Calculated properties

Calculations on the reaction MoCl5 → MoCl4* + Cl* at a full inhibitor layer of methanesulfonic acid (bound by MeSO3H → CH3SO3* + ½ H2; 5.6 per nm²), less one molecule per cell, on bare TiN(100) (1.78 nm² cell) with r2SCAN+rVV10 (remark: not checked against measurements; from a constrained structure, not a true saddle; the adsorbed precursor is ionized, so this holds only at about one per cell) yield an activation energy from the adsorbed state of 0.41 eV.